First-principles data

At the r²SCAN ΔSCF level, the Sn$_{Ga}$-V$_{O}$ associate in InGaZnO$_{4}$ in P2/m (Ga and Zn ordered in rows, charge +1, on the O site with 2 Ga at 1.88 to 2.15 Å and 2 Zn at 1.97 Å, atom: O with 1 Ga at 1.86 Å, 2 Zn at 2.01 to 2.02 Å and 1 Sn at 2.25 Å, 2.3 Å from the defect) (remark: such values missed their lab check) shows a core-level O 1s binding-energy shift (relative to the same site in the perfect crystal) of 0.58 eV, a core-level O 1s binding-energy shift (relative to the mean over O's sites in the perfect crystal) of 0.65 eV, an initial-state part of the O 1s shift (relative to the same site in the perfect crystal) of 0.75 eV and a final-state (screening) part of the O 1s shift (relative to the same site in the perfect crystal) of -0.17 eV.

According to HSE06 ΔSCF, an O atom (bonded to 2 Si at 1.61 to 1.64 Å with an angle of 166°; 1.6 Å from the defect's centre; 0.3 Å into the amorphous SiO2 from the interface) at a Si dangling bond (backed by two Si and one O) (charge 0; spin moment 1 μB; 0.8 Å into the Si from the interface) in a stack of SiO$_{2}$ on (001) silicon (model 3) (remark: atoms' shifts narrowly missed their lab check; one small model of the interface; the mean of any spin-split line) has a core-level O 1s binding-energy shift (relative to the same atom without the defect) of -0.04 eV.

At the r²SCAN ΔSCF level, an O atom (neighbours Ga at 1.86 Å (which has 4 O), Ga at 1.87 Å (4 O), Zn at 2.32 Å (5 O), In at 2.42 Å (4 O); 3.23 Å from the defect) at an O vacancy (charge 0; the missing O was bonded to 1 In and 1 Ga; nearest metals Ga at 1.6 Å, In at 1.7 Å, Ga at 2.8 Å, Zn at 3.0 Å and Ga at 3.7 Å) in amorphous In-Ga-Zn-O (In:Ga:Zn = 1:4:1) (remark: not checked against measurements; a learned potential made the glass) shows a core-level O 1s binding-energy shift (relative to its element's mean in the defect-free film) of -0.23 eV.

At the LAK ΔSCF on r²SCAN geometries level, an O atom (neighbours Ga at 1.84 Å (which has 4 O), Ga at 1.88 Å (4 O), Ga at 1.95 Å (5 O); 2.58 Å from the defect) at interstitial H (charge -1; as H on metal; nearest metals Ga at 1.6 Å, Ga at 2.5 Å, Ga at 2.6 Å, Ga at 2.8 Å and Ga at 3.7 Å) in amorphous Ga2O3 (remark: not checked against measurements; a learned potential made the glass; usually not the lowest form at this charge; includes a lasting rearrangement of the glass; without the cell's charged background, about 0.2 eV higher per unit of positive charge) shows a core-level O 1s binding-energy shift (relative to its element's mean in the defect-free film) of 0.13 eV.

At the HSE06 ΔSCF on r²SCAN geometries level, the O$_{N}$-H$_{i}$ associate in c-BN (charge 0, atom: O with 3 B at 1.55 Å, part of the defect) (remark: such values missed their lab check) shows a core-level O 1s binding-energy shift (relative to O on N's site at charge +1) of -1.60 eV.

According to LAK ΔSCF on r²SCAN geometries, an O atom (of a hydroxyl; neighbours Zn at 2.00 Å (which has 4 O), In at 2.21 Å (5 O), In at 2.27 Å (6 O); H at 0.971 Å; 0.97 Å from the defect) at interstitial H (charge +1; as a hydroxyl; nearest metals Zn at 2.2 Å, Ga at 2.5 Å, In at 2.6 Å, In at 2.9 Å and In at 2.9 Å) in amorphous In-Ga-Zn-O (In:Ga:Zn = 3:1:2) (remark: a learned potential made the glass; without the cell's charged background, about 0.2 eV higher per unit of positive charge) has a core-level O 1s binding-energy shift (relative to its element's mean in the defect-free film) of 1.82 eV.

According to PBEsol ΔSCF on r²SCAN+rVV10 geometries, an O atom (bonded to 2 H, and to Ta of the surface) of intact adsorbed H2O on bare cubic TaN(100), distorted (coverage 0.65 per nm²) (remark: not checked against measurements; the thin slab distorts; the surface is metastable, as it has a lower form; the slab is probably too thin, so it may be 0.4 eV off; at best metastable, as a reacted form is lower) has a core-level O 1s binding-energy shift (relative to O bonded to 2 H in gaseous H2O, after adding the adsorbate-free surface's work function) of -1.97 eV.

At the LAK ΔSCF on r²SCAN geometries level, an O atom (neighbours Zn at 1.99 Å (which has 4 O), In at 2.07 Å (4 O), In at 2.10 Å (6 O), Zn at 2.47 Å (4 O); 2.62 Å from the defect) at interstitial H (charge -1; as H on metal; nearest metals Zn at 1.7 Å, In at 2.0 Å, Zn at 2.4 Å, Ga at 3.2 Å and In at 3.2 Å) in amorphous In-Ga-Zn oxide (In:Ga:Zn = 4:2:3) (remark: not checked against measurements; a learned potential made the glass; usually not the lowest form at this charge; without the cell's charged background, about 0.2 eV higher per unit of positive charge) shows a core-level O 1s binding-energy shift (relative to its element's mean in the defect-free film) of -0.46 eV.

At the PBEsol ΔSCF on HSE06 geometries level, an O atom (bonded to 2 Si at 1.59 to 1.63 Å with an angle of 158°; 2.9 Å from the defect's centre; 1.8 Å into the amorphous SiO2 from the interface) at an O vacancy with added Cl (charge +1; 0.6 Å into the amorphous InGaZnO4 from the interface) in a stack of non-crystalline SiO$_{2}$ layer over a non-crystalline InGaZnO$_{4}$ underlayer (remark: atoms' shifts narrowly missed their lab check; one small model of the interface; includes a wider rearrangement of the stack; includes this model's interface dipole) shows a core-level O 1s binding-energy shift (relative to the mean line inside the amorphous InGaZnO4 without the defect) of 1.77 eV, an initial-state part of the O 1s shift (relative to the mean line inside the amorphous InGaZnO4 without the defect) of 0.20 eV and a final-state (screening) part of the O 1s shift (relative to the mean line inside the amorphous InGaZnO4 without the defect) of 1.57 eV.

According to HSE06 ΔSCF on r²SCAN geometries, Sb$_{Al}$ in sapphire (Al$_{2}$O$_{3}$) (charge -2, atom: O with 3 Al at 1.81 to 1.91 Å, 1 Sb at 2.10 Å and 1 O at 2.30 Å, 2.1 Å from the defect) (remark: such values missed their lab check) has a core-level O 1s binding-energy shift (relative to the perfect crystal) of -1.42 eV.

According to HSE06 ΔSCF on r²SCAN geometries, an O atom (neighbours Zn at 1.93 Å (which has 4 O), Zn at 1.94 Å (4 O), Zn at 1.96 Å (4 O), In at 2.09 Å (5 O); 2.98 Å from the defect) at an O vacancy (charge +2; the missing O was bonded to 2 In and 2 Zn; nearest metals Zn at 2.2 Å, Zn at 2.7 Å, In at 2.9 Å, Ga at 3.1 Å and Ga at 3.1 Å) in amorphous In-Ga-Zn-O (In:Ga:Zn = 3:1:1) (remark: not checked against measurements; a learned potential made the glass; without the cell's charged background, about 0.2 eV higher per unit of positive charge) has a core-level O 1s binding-energy shift (relative to its element's mean in the defect-free film) of 0.39 eV.

According to HSE06 ΔSCF, an O atom (bonded to 3 Si at 1.75 to 1.78 Å; 1.8 Å from the defect's centre; 4.0 Å into the amorphous SiO2 from the interface at the Si face (0001) of 4H-SiC) at a Si dangling bond (backed by three O) (charge +1; 4.3 Å into the amorphous SiO2 from the interface at the Si face (0001) of 4H-SiC) in a stack of SiO$_{2}$/4H-SiC (polar faces) (remark: atoms' shifts narrowly missed their lab check; one small model of the interface) has a core-level O 1s binding-energy shift (relative to the mean line inside the amorphous SiO2 without the defect) of 2.74 eV.

According to r²SCAN ΔSCF, an O atom (neighbours In at 2.01 Å (which has 4 O), In at 2.07 Å (6 O), In at 2.14 Å (5 O)) in amorphous indium-zinc oxide (2:1 In:Zn) (quenched sample no. 2, free of defects) (remark: not checked against measurements; a learned potential made the glass) has a core-level O 1s binding-energy shift (relative to its element's mean in the defect-free film) of -0.03 eV.

According to HSE06 ΔSCF on r²SCAN+rVV10 geometries, an O atom (in a molecule with no bond to the surface; bonded to C; accepting 2 H bonds from O) of intact adsorbed hexafluoroacetylacetone (enol) on (101) surface of α-cristobalite SiO$_{2}$ with a single-silanol density of 4.9 nm⁻² (adsorption density 0.61 nm⁻²) (remark: not checked against measurements) has a core-level O 1s binding-energy shift (relative to O bonded to C in gaseous Hhfac) of 0.02 eV.

According to r²SCAN ΔSCF, an O atom (neighbours Ga at 1.93 Å (which has 4 O), Zn at 2.02 Å (3 O), Zn at 2.13 Å (4 O), In at 2.14 Å (5 O); 2.79 Å from the defect) at an O vacancy holding one H (charge +1; as H on metal; the missing O was bonded to 1 In, 1 Ga and 2 Zn; nearest metals Ga at 1.8 Å, Zn at 2.0 Å, Zn at 2.4 Å, In at 2.6 Å and Zn at 3.5 Å) in amorphous In-Ga-Zn oxide (In:Ga:Zn = 2:1:3) (remark: not checked against measurements; a learned potential made the glass; without the cell's charged background, about 0.2 eV higher per unit of positive charge) has a core-level O 1s binding-energy shift (relative to its element's mean in the defect-free film) of 0.72 eV.

At the PBEsol ΔSCF on r²SCAN geometries level, the Ga$_{In}$-F$_{i}$ associate in bixbyite In$_{2}$O$_{3}$ in Ia$\bar{3}$ (charge -1, on the In site with 6 O at 2.18 Å, atom: O with 1 Ga at 1.92 Å, 3 In at 2.18 to 2.37 Å and 1 F at 2.47 Å, 1.9 Å from the defect) (remark: such values missed their lab check) shows a core-level O 1s binding-energy shift (relative to the perfect crystal) of -0.71 eV.

According to PBEsol ΔSCF on r²SCAN+rVV10 geometries, an O atom (in H2O, which has no bond to the surface; bonded to 2 H; accepting an H bond from O) of reacted H2O2 (split into OH (with H from the slab, on Si) and H2O (with no bond to the surface)) on hydrogen-terminated 4H-SiC(0001) with a single Si–H bond on every outermost Si atom (adsorption density 1.02 nm⁻²) (remark: not checked against measurements; other products may be lower) has a core-level O 1s binding-energy shift (relative to O bonded to H and O in gaseous H2O2) of -1.77 eV.

At the LAK ΔSCF on r²SCAN geometries level, an O atom (bonded to 1 Hf at 1.93 Å, 1 Ti at 2.00 Å and 1 La at 2.18 Å; bonded to the added La; 1.9 Å into the monoclinic HfO2(010) from the electrode's outer plane) at La on Hf's site (2.8 Å into the monoclinic HfO2(010) from the electrode's outer plane) in a stack of MIM structure with a monoclinic HfO$_{2}$(010) dielectric and TiN(001) electrodes (remark: atoms' shifts narrowly missed their lab check; one small model of the interface; the stack has a lower, rebuilt form) shows a core-level O 1s binding-energy shift (relative to the same atom without the defect) of -0.71 eV.

According to r²SCAN ΔSCF, an O atom (bonded to 3 Hf at 2.07 to 2.21 Å; 4.2 Å into the amorphous HfO2 from the electrode's outer plane) in a stack of a-HfO$_{2}$ between two TaN(001) contacts (remark: atoms' shifts narrowly missed their lab check; one small model of the interface; the shift's zero is unsure by a few tenths of an eV) has a core-level O 1s binding-energy shift (relative to the mean line 3 to 5.5 Å from the metal in the amorphous HfO2) of 0.07 eV.

According to PBEsol ΔSCF on r²SCAN+rVV10 geometries, an O atom (bonded to N and Si of the surface) of adsorbed atomic O on a-Si$_{3}$N$_{4}$ surface at coverages of 4.3 nm⁻² for NH$_{2}$ and 4.3 nm⁻² for NH (adsorption density 0.86 nm⁻²) (remark: not checked against measurements; one small patch, and a learned potential made the glass; the surface is metastable, as it has a lower form; a bond of the surface opens; less sure, as electrons probably drifted into a level that the hole pulls down) has a core-level O 1s binding-energy shift (relative to O bonded to 2 H in gaseous H2O) of -3.93 eV.

According to r²SCAN ΔSCF, an O atom (neighbours Ga at 1.85 Å (which has 4 O), Ga at 1.87 Å (4 O), Zn at 2.00 Å (3 O), Zn at 2.43 Å (4 O); 3.48 Å from the defect) at an O vacancy (charge 0; the missing O was bonded to 2 Ga and 1 Zn; nearest metals Ga at 1.4 Å, Zn at 1.8 Å, Ga at 2.1 Å, Ga at 3.3 Å and Zn at 3.3 Å) in amorphous Ga-Zn oxide (Ga:Zn = 1:1) (remark: not checked against measurements; a learned potential made the glass) has a core-level O 1s binding-energy shift (relative to its element's mean in the defect-free film) of 0.23 eV.

At the r²SCAN ΔSCF level, an O atom (neighbours Ga at 1.83 Å (which has 4 O), In at 2.08 Å (5 O), In at 2.08 Å (4 O); 2.09 Å from the defect) at an O vacancy holding one H (charge +1; as H on metal; the missing O was bonded to 4 In; nearest metals In at 2.1 Å, In at 2.2 Å, In at 2.3 Å, Ga at 3.3 Å and In at 3.6 Å) in amorphous In-Ga oxide (In:Ga = 1:2) (remark: not checked against measurements; a learned potential made the glass; without the cell's charged background, about 0.2 eV higher per unit of positive charge) shows a core-level O 1s binding-energy shift (relative to its element's mean in the defect-free film) of -0.09 eV.

According to r²SCAN ΔSCF, an O atom (neighbours Ga at 1.86 Å (which has 4 O), Ga at 1.92 Å (4 O), In at 2.12 Å (6 O), In at 2.62 Å (6 O); 2.42 Å from the defect) at interstitial H (charge -1; as H on metal; nearest metals Ga at 1.9 Å, In at 2.0 Å, Zn at 2.5 Å, In at 3.0 Å and In at 3.1 Å) in amorphous In-Ga-Zn-O (In:Ga:Zn = 2:1:1) (remark: not checked against measurements; a learned potential made the glass; usually not the lowest form at this charge; without the cell's charged background, about 0.2 eV higher per unit of positive charge) has a core-level O 1s binding-energy shift (relative to its element's mean in the defect-free film) of 0.39 eV.

At the PBEsol ΔSCF on HSE06 geometries level, an O atom (bonded to 1 Si at 1.68 Å, 1 Ga at 1.90 Å and 1 Zn at 2.07 Å; bonded to the added Si; 3.7 Å into the amorphous InGaZn4O7 from the interface) at Si on Zn's site with added H (charge +3; 2.3 Å into the amorphous InGaZn4O7 from the interface) in a stack of non-crystalline Al$_{2}$O$_{3}$ layer over a non-crystalline InGaZn$_{4}$O$_{7}$ underlayer (remark: atoms' shifts narrowly missed their lab check; one small model of the interface; includes a wider rearrangement of the stack) shows a core-level O 1s binding-energy shift (relative to the same atom without the defect) of 1.97 eV, an initial-state part of the O 1s shift (relative to the same atom without the defect) of 1.50 eV and a final-state (screening) part of the O 1s shift (relative to the same atom without the defect) of 0.47 eV.

At the r²SCAN ΔSCF level, an O atom (neighbours In at 2.17 Å (which has 6 O), In at 2.18 Å (6 O), In at 2.20 Å (5 O), In at 2.24 Å (4 O); 3.14 Å from the defect) at an O vacancy holding one H (charge -1; as H on metal; the missing O was bonded to 4 In; nearest metals In at 2.1 Å, In at 2.3 Å, In at 2.3 Å, In at 2.6 Å and Ga at 3.1 Å) in amorphous indium-gallium oxide (1:1 In:Ga) (remark: not checked against measurements; a learned potential made the glass; it may ionize in a larger cell; metals trap two of the electrons, and in HSE06 such forms are almost never as stable as charge +1; without the cell's charged background, about 0.2 eV higher per unit of positive charge) shows a core-level O 1s binding-energy shift (relative to its element's mean in the defect-free film) of 0.01 eV.

At the r²SCAN ΔSCF level, Si$_{Hf}$ in zircon-type HfSiO$_{4}$ (charge -2, atom: O with 1 Si at 1.59 Å and 1 Hf at 2.06 Å, 2.6 Å from the defect) (remark: such values missed their lab check) shows a core-level O 1s binding-energy shift (relative to the perfect crystal) of -1.87 eV, an initial-state part of the O 1s shift (relative to the perfect crystal) of -1.80 eV and a final-state (screening) part of the O 1s shift (relative to the perfect crystal) of -0.07 eV.

At the PBEsol ΔSCF on r²SCAN geometries level, the Al$_{Ga}$-O$_{N}$ associate in alpha-GaN (charge +1, atom: O with 1 Al at 1.90 Å and 3 Ga at 2.06 to 2.08 Å, part of the defect) (remark: such values missed their lab check) shows a core-level O 1s binding-energy shift (relative to O on N's site at charge +1) of 0.11 eV.

According to HSE06 ΔSCF, an O atom (bonded to 3 Al at 1.75 to 2.10 Å; 6.9 Å into the amorphous Al2O3 from the interface) in a stack of Al$_{2}$O$_{3}$ layer on the (001) surface of silicon (remark: atoms' shifts narrowly missed their lab check; one small model of the interface) has a core-level O 1s binding-energy shift (relative to the mean line inside the amorphous Al2O3) of -0.62 eV.

According to HSE06 ΔSCF on r²SCAN+rVV10 geometries, an O atom (bonded to 2 Si of the surface) of reacted MeSO3H (split into CH4O2S (with no bond to the surface) and O (on Si)) on Si(100)(2×1) with 0.5 ML OH and 0.5 ML H paired on each dimer, with OH confined to one side of the row (adsorption density 0.85 nm⁻²) (remark: not checked against measurements; other products may be lower) has a core-level O 1s binding-energy shift (relative to O bonded to S in gaseous MeSO3H) of -2.76 eV.

At the r²SCAN ΔSCF on r²SCAN+rVV10 geometries level, an O atom (in MoO2; bonded to Mo) of the adsorbed product of the step MoO2Cl* → MoO2* + Cl* (earlier: MoO2Cl2 dissociates at its bond to Cl) on clean Ir(111) (adsorption density 0.98 nm⁻²) (remark: not checked against measurements; the product may have lower forms) shows a core-level O 1s binding-energy shift (relative to O bonded to Mo in gaseous MoO2Cl2, after adding the adsorbate-free surface's work function) of -3.81 eV, an initial-state part of the O 1s shift (relative to O bonded to Mo in gaseous MoO2Cl2, after adding the adsorbate-free surface's work function) of -1.01 eV and a final-state (screening) part of the O 1s shift (relative to O bonded to Mo in gaseous MoO2Cl2, after adding the adsorbate-free surface's work function) of -2.80 eV.

At the RPBE ΔSCF on r²SCAN+rVV10 geometries level, an O atom (in C10H10Co2O4; bonded to C, and to Rh of the surface) of reacted dicobalt hexacarbonyl tert-butylacetylene (split into C10H10Co2O4 (on Rh) and 2 × CO (on Rh)) on bare Rh(111) (coverage 1.01 per nm²) (remark: not checked against measurements; other products may be lower) shows a core-level O 1s binding-energy shift (relative to O bonded to C in gaseous CCTBA, after adding the adsorbate-free surface's work function) of -3.57 eV.

According to r²SCAN ΔSCF, an O atom (neighbours Zn at 1.95 Å (which has 4 O), Zn at 2.04 Å (5 O), In at 2.15 Å (5 O), In at 2.24 Å (4 O); 2.93 Å from the defect) at an O vacancy holding one H (charge -1; as H on metal; the missing O was bonded to 3 In; nearest metals In at 2.1 Å, In at 2.1 Å, In at 2.3 Å, In at 3.5 Å and Zn at 3.5 Å) in amorphous indium-zinc oxide (1:5 In:Zn) (remark: not checked against measurements; a learned potential made the glass; it may ionize in a larger cell; metals trap two of the electrons, and in HSE06 such forms are almost never as stable as charge +1; without the cell's charged background, about 0.2 eV higher per unit of positive charge) has a core-level O 1s binding-energy shift (relative to its element's mean in the defect-free film) of -0.44 eV.